Rh2ZrSn [I4/mmm, #139] by r²SCAN -> main component V_zz of the EFG tensor at Rh -4.89 ×10²¹ V/m², asymmetry parameter of the electric field gradient at Rh 0.00, main component V_zz of the EFG tensor at Zr -1.36 ×10²¹ V/m², asymmetry parameter of the electric field gradient at Zr 0.00, Zr NQCC (absolute value) 5.79 MHz, highest nuclear quadrupole resonance frequency of zirconium 1.74 MHz
TlInPo2 [I4/mcm] by r²SCAN+rVV10 -> main component V_zz of the EFG tensor at Tl 2.41 ×10²¹ V/m², asymmetry parameter of the electric field gradient at Tl 0.00, main component V_zz of the EFG tensor at In -0.27 ×10²¹ V/m², asymmetry parameter of the electric field gradient at In 0.00, In NQCC (absolute value) 5.07 MHz, highest nuclear quadrupole resonance frequency of indium 0.845 MHz
YMg2Ag4Zn [R-3m, #166] by r²SCAN -> main component V_zz of the EFG tensor at Y -2.28 ×10²¹ V/m², asymmetry parameter of the electric field gradient at Y 0.00, main component V_zz of the EFG tensor at Mg 0.94 ×10²¹ V/m², asymmetry parameter of the electric field gradient at Mg 0.00, Mg NQCC (absolute value) 4.50 MHz, highest nuclear quadrupole resonance frequency of magnesium 1.35 MHz
Zr8Bi2S [C2/m, #12] by r²SCAN -> main component V_zz of the EFG tensor at Bi -11.3 ×10²¹ V/m², asymmetry parameter of the electric field gradient at Bi 0.09, Bi NQCC (absolute value) 115 MHz, highest nuclear quadrupole resonance frequency of bismuth 19.2 MHz, main component V_zz of the EFG tensor at S -1.86 ×10²¹ V/m², asymmetry parameter of the electric field gradient at S 0.08
RbTlAgI3 [P21/m, #11] by r²SCAN+rVV10 -> main component V_zz of the EFG tensor at Rb 1.97 ×10²¹ V/m², asymmetry parameter of the electric field gradient at Rb 0.98, Rb NQCC (absolute value) 6.37 MHz, highest nuclear quadrupole resonance frequency of rubidium 3.66 MHz, main component V_zz of the EFG tensor at Tl 8.63 ×10²¹ V/m², asymmetry parameter of the electric field gradient at Tl 0.34
Ba2Sr7Ca3 [P2/m] by r²SCAN -> main component V_zz of the EFG tensor at Ba 6.24 ×10²¹ V/m², asymmetry parameter of the electric field gradient at Ba 0.30, Ba NQCC (absolute value) 35.6 MHz, highest nuclear quadrupole resonance frequency of barium 18.1 MHz
ZnPdScO4 [C2/c, #15] by r²SCAN -> main component V_zz of the EFG tensor at Zn 1.12 ×10²¹ V/m², asymmetry parameter of the electric field gradient at Zn 0.20, Zn NQCC (absolute value) 3.30 MHz, highest nuclear quadrupole resonance frequency of zinc 0.982 MHz, main component V_zz of the EFG tensor at Sc 1.53 ×10²¹ V/m², asymmetry parameter of the electric field gradient at Sc 0.66
YNi2As2 [I4/mmm, #139] by r²SCAN -> main component V_zz of the EFG tensor at As 14.9 ×10²¹ V/m², asymmetry parameter of the electric field gradient at As 0.00, As NQCC (absolute value) 112 MHz, highest nuclear quadrupole resonance frequency of arsenic 55.9 MHz
Ba7Pt(BO3)6 [R-3, #148] by r²SCAN -> main component V_zz of the EFG tensor at B 2.55 ×10²¹ V/m², asymmetry parameter of the electric field gradient at B 0.38, B NQCC (absolute value) 2.50 MHz, highest nuclear quadrupole resonance frequency of boron 1.28 MHz
Sc3AgAl2 [P4/mmm, #123] by r²SCAN -> main component V_zz of the EFG tensor at Ag 0.51 ×10²¹ V/m², asymmetry parameter of the electric field gradient at Ag 0.00, main component V_zz of the EFG tensor at Al -1.27 ×10²¹ V/m², asymmetry parameter of the electric field gradient at Al 0.00, Al NQCC (absolute value) 4.49 MHz, highest nuclear quadrupole resonance frequency of aluminum 1.35 MHz
SrSnTe2 [P21/c, #14] by r²SCAN+rVV10 -> main component V_zz of the EFG tensor at Sr 0.58 ×10²¹ V/m², asymmetry parameter of the electric field gradient at Sr 0.41, Sr NQCC (absolute value) 4.28 MHz, highest nuclear quadrupole resonance frequency of strontium 0.703 MHz, main component V_zz of the EFG tensor at Sn -2.41 ×10²¹ V/m², asymmetry parameter of the electric field gradient at Sn 0.63
Ca(OH)Cl (calcium chloride hydroxide) [P63mc, #186] by r²SCAN -> main component V_zz of the EFG tensor at Cl 1.74 ×10²¹ V/m², asymmetry parameter of the electric field gradient at Cl 0.00, Cl NQCC (absolute value) 3.44 MHz, highest nuclear quadrupole resonance frequency of chlorine 1.72 MHz
VCr2Si [P42/mmc, #131] by r²SCAN -> main component V_zz of the EFG tensor at V 3.20 ×10²¹ V/m², asymmetry parameter of the electric field gradient at V 0.08, V NQCC (absolute value) 4.03 MHz, highest nuclear quadrupole resonance frequency of vanadium 0.862 MHz, main component V_zz of the EFG tensor at Cr 1.16 ×10²¹ V/m², asymmetry parameter of the electric field gradient at Cr 0.78
K2Pb2O3 [I213, #199] by r²SCAN -> main component V_zz of the EFG tensor at O 9.49 ×10²¹ V/m², asymmetry parameter of the electric field gradient at O 0.06, O NQCC (absolute value) 5.88 MHz, highest nuclear quadrupole resonance frequency of oxygen 1.76 MHz
AgCuV2O6 [C2/c, #15] by r²SCAN -> main component V_zz of the EFG tensor at Ag -2.05 ×10²¹ V/m², asymmetry parameter of the electric field gradient at Ag 0.48, main component V_zz of the EFG tensor at Cu -3.12 ×10²¹ V/m², asymmetry parameter of the electric field gradient at Cu 0.76, Cu NQCC (absolute value) 16.6 MHz, highest nuclear quadrupole resonance frequency of copper 9.07 MHz
VRhGa2 [P4/mmm] by r²SCAN -> main component V_zz of the EFG tensor at Ga -2.22 ×10²¹ V/m², asymmetry parameter of the electric field gradient at Ga 0.00, Ga NQCC (absolute value) 9.19 MHz, highest nuclear quadrupole resonance frequency of gallium 4.60 MHz
LaNi9Ge2 [I41/amd, #141] by r²SCAN -> main component V_zz of the EFG tensor at La 4.42 ×10²¹ V/m², asymmetry parameter of the electric field gradient at La 0.00, La NQCC (absolute value) 22.0 MHz, highest nuclear quadrupole resonance frequency of lanthanum 4.71 MHz, main component V_zz of the EFG tensor at Ge 6.49 ×10²¹ V/m², asymmetry parameter of the electric field gradient at Ge 0.22
PdPt2Cu [R-3m] by r²SCAN -> main component V_zz of the EFG tensor at Pd -1.43 ×10²¹ V/m², asymmetry parameter of the electric field gradient at Pd 0.00, Pd NQCC (absolute value) 22.9 MHz, highest nuclear quadrupole resonance frequency of palladium 6.86 MHz, main component V_zz of the EFG tensor at Cu -2.20 ×10²¹ V/m², asymmetry parameter of the electric field gradient at Cu 0.00
cubic lanthanum cobalt oxide [Pm-3m, #221] by r²SCAN+U -> main component V_zz of the EFG tensor at La 0.00 ×10²¹ V/m², main component V_zz of the EFG tensor at Co 0.00 ×10²¹ V/m², main component V_zz of the EFG tensor at O 11.0 ×10²¹ V/m², asymmetry parameter of the electric field gradient at O 0.00, O NQCC (absolute value) 6.79 MHz, highest nuclear quadrupole resonance frequency of oxygen 2.04 MHz
YMgZn11 [C2/m, #12] by r²SCAN -> main component V_zz of the EFG tensor at Y 2.01 ×10²¹ V/m², asymmetry parameter of the electric field gradient at Y 0.38, main component V_zz of the EFG tensor at Mg 0.85 ×10²¹ V/m², asymmetry parameter of the electric field gradient at Mg 0.23, Mg NQCC (absolute value) 4.08 MHz, highest nuclear quadrupole resonance frequency of magnesium 1.21 MHz
FeSi-type ruthenium monosilicide by r²SCAN -> main component V_zz of the EFG tensor at Ru 11.5 ×10²¹ V/m², asymmetry parameter of the electric field gradient at Ru 0.00, Ru NQCC (absolute value) 128 MHz, highest nuclear quadrupole resonance frequency of ruthenium 38.5 MHz, main component V_zz of the EFG tensor at Si -3.41 ×10²¹ V/m², asymmetry parameter of the electric field gradient at Si 0.00
BaMnN3 [Cmcm, #63] by r²SCAN -> main component V_zz of the EFG tensor at Ba 2.56 ×10²¹ V/m², asymmetry parameter of the electric field gradient at Ba 0.72, Ba NQCC (absolute value) 14.6 MHz, highest nuclear quadrupole resonance frequency of barium 7.92 MHz, main component V_zz of the EFG tensor at Mn 3.35 ×10²¹ V/m², asymmetry parameter of the electric field gradient at Mn 0.00
CrTi2(PO4)3 [C2/c, #15] by r²SCAN+U -> main component V_zz of the EFG tensor at Cr 10.3 ×10²¹ V/m², asymmetry parameter of the electric field gradient at Cr 0.38, Cr NQCC (absolute value) 37.4 MHz, highest nuclear quadrupole resonance frequency of chromium 19.1 MHz, main component V_zz of the EFG tensor at Ti -4.59 ×10²¹ V/m², asymmetry parameter of the electric field gradient at Ti 0.33
Y2Au2Al [P4/mbm] by r²SCAN -> main component V_zz of the EFG tensor at Y 4.30 ×10²¹ V/m², asymmetry parameter of the electric field gradient at Y 0.47, main component V_zz of the EFG tensor at Al 1.27 ×10²¹ V/m², asymmetry parameter of the electric field gradient at Al 0.00, Al NQCC (absolute value) 4.50 MHz, highest nuclear quadrupole resonance frequency of aluminum 1.35 MHz
Be3Mn4Ge3O12S [P-43n, #218] by r²SCAN+U -> main component V_zz of the EFG tensor at O 8.29 ×10²¹ V/m², asymmetry parameter of the electric field gradient at O 0.69, O NQCC (absolute value) 5.13 MHz, highest nuclear quadrupole resonance frequency of oxygen 1.43 MHz, main component V_zz of the EFG tensor at S 0.115 ×10²¹ V/m², asymmetry parameter of the electric field gradient at S 0.01
Nb4InB2S [P-6m2, #187] by r²SCAN -> main component V_zz of the EFG tensor at In -22.1 ×10²¹ V/m², asymmetry parameter of the electric field gradient at In 0.00, In NQCC (absolute value) 412 MHz, highest nuclear quadrupole resonance frequency of indium 68.6 MHz, main component V_zz of the EFG tensor at B 0.11 ×10²¹ V/m², asymmetry parameter of the electric field gradient at B 0.00
Rb2KAlAs2 [Ibam, #72] by r²SCAN+rVV10 -> main component V_zz of the EFG tensor at Rb -5.78 ×10²¹ V/m², asymmetry parameter of the electric field gradient at Rb 0.77, Rb NQCC (absolute value) 18.6 MHz, highest nuclear quadrupole resonance frequency of rubidium 10.2 MHz, main component V_zz of the EFG tensor at K -4.04 ×10²¹ V/m², asymmetry parameter of the electric field gradient at K 0.31
RbCdP [P63/mmc, #194] by r²SCAN+rVV10 -> main component V_zz of the EFG tensor at Rb -3.70 ×10²¹ V/m², asymmetry parameter of the electric field gradient at Rb 0.00, Rb NQCC (absolute value) 11.9 MHz, highest nuclear quadrupole resonance frequency of rubidium 5.97 MHz, main component V_zz of the EFG tensor at Cd 26.3 ×10²¹ V/m², asymmetry parameter of the electric field gradient at Cd 0.00
Y3NiIr [C2/m, #12] by r²SCAN -> main component V_zz of the EFG tensor at Ni -2.09 ×10²¹ V/m², asymmetry parameter of the electric field gradient at Ni 0.09, Ni NQCC (absolute value) 8.19 MHz, highest nuclear quadrupole resonance frequency of nickel 4.10 MHz
CuMn5Te8 [F-43m] by r²SCAN+rVV10 -> main component V_zz of the EFG tensor at Cu 0.00 ×10²¹ V/m²
La3Mg3Pd2Pt [P-62m, #189] by r²SCAN -> main component V_zz of the EFG tensor at La 3.40 ×10²¹ V/m², asymmetry parameter of the electric field gradient at La 0.10, La NQCC (absolute value) 16.9 MHz, highest nuclear quadrupole resonance frequency of lanthanum 3.62 MHz, main component V_zz of the EFG tensor at Mg 0.91 ×10²¹ V/m², asymmetry parameter of the electric field gradient at Mg 0.16
VCr4Ga [C2/m, #12] by r²SCAN -> main component V_zz of the EFG tensor at V 3.77 ×10²¹ V/m², asymmetry parameter of the electric field gradient at V 0.57, V NQCC (absolute value) 4.74 MHz, highest nuclear quadrupole resonance frequency of vanadium 0.981 MHz, main component V_zz of the EFG tensor at Ga 3.50 ×10²¹ V/m², asymmetry parameter of the electric field gradient at Ga 0.57